First-principles data

With PET-MAD-S 1.6 (machine-learned potential), we obtain for D022 niobium trialuminide a lowest optical phonon at the zone centre (negative if imaginary) of 182.5 cm⁻¹.

With PBE, we obtain for Sc3In2N5 (space group I4/mmm) (-2% biaxial strain in the (001) plane) a volume of 12 Å³/atom.